With r²SCAN, we obtain for the point defect Fe_Al in Al7 Ga1 N8 (Cm) (ordered compound, not a random alloy, Wyckoff site 2a, 4 × N at d_avg = 1.90 Å) a r_min(Fe–N), charge state q = +2 of 1.84 Å, a Fe off-site displacement, q = +2 of 0.02 Å, a r_min(Fe–N), charge state q = +1 of 1.88 Å, a Fe off-site displacement, q = +1 of 0.01 Å, a r_min(Fe–N), charge state q = 0 of 1.96 Å and a Fe off-site displacement, q = 0 of 0.00 Å. Calculations on the point defect Fe_Si in beta-Si₃N₄ (P6₃/m) with HSE yield a r_min(Fe–N), charge state q = 0 of 1.81 Å, a Fe off-site displacement, q = 0 of 0.02 Å, a r_min(Fe–N), charge state q = -1 of 1.89 Å, a Fe off-site displacement, q = -1 of 0.06 Å, a r_min(Fe–N), charge state q = -2 of 1.94 Å and a Fe off-site displacement, q = -2 of 0.10 Å.